DFT results

According to r2SCAN with HSE06 band edges, C_As in AsIrSb (P2₁/c) (remark: further charges may be stable) has a photoluminescence linewidth at 300 K for recombination of a conduction-band electron with the defect in charge state 0 of 0.38 eV. At the r2SCAN with HSE06 band edges level, Sn_Bi in Bi₂O₆Se (Ccce) (remark: further charges may be stable) shows a luminescence band width at 300 K for capture of a hole by the defect with charge -1 of 0.64 eV.